Simulation summary

| compound | space group | system | theory | remark | solution energy (Zr-rich, Ga from bulk Ga) [eV] | solution energy (N-rich, Ga from bulk Ga) [eV] |
|---|---|---|---|---|---|---|
| ZrN | Fm-3m | Ga on Zr's site, rich limits set by the pure elements or spontaneous vacancies, ignoring other compounds | PBEsol on r²SCAN geometries | not checked against measurements | 4.13 | 1.16 |